When Ni3Se2(10-11) [R32]/CoO(100) [Fm-3m] is calculated with r²SCAN+rVV10, the shortest interatomic distance across the interface is 2.63 Å and the potential step due to the interface dipole is 0.902 eV.

When R-3 NaBiO3(0001) on R-3c Al2O3(0001) is calculated with r²SCAN+rVV10 with HSE06 band edges, the valence band discontinuity ΔEv (positive if higher in NaBiO3) is -1.44 eV and the conduction band discontinuity ΔEc (positive if higher in NaBiO3) is -7.00 eV.

We ran r²SCAN+rVV10 on F-43m BN(110) on P-3m1 Tm2O2S(0001) and found that its work of separation is 0.998 J m⁻², its shortest interatomic distance across the interface is 1.48 Å and its potential step due to the interface dipole is 1.38 eV.

We ran r²SCAN+rVV10 on Y5Ge3(10-10) [P6_3/mcm]/Cu(110) [Fm-3m], fit 2 and found that its work of separation is 3.03 J m⁻², its shortest interatomic distance across the interface is 2.64 Å and its ΔΦ (Y5Ge3 relative to Cu) is -1.49 eV.